Simulation summary

compound, case, method, remark, ¹⁷O C_Q [MHz]
a-InGaZnO4, "O atom (bonded to 2 In and 2 Zn at 1.97 to 2.17 Å), pristine structure from quench run 4", r²SCAN with semicore states, such values missed their lab check; a learned potential made the glass, 3.32